Computed values

r²SCAN gives the Li interstitial in fluorite calcium difluoride (remark: this charge state isn't settled) a closest lithium–fluorine distance, charge state +1 of 2.19 angstrom.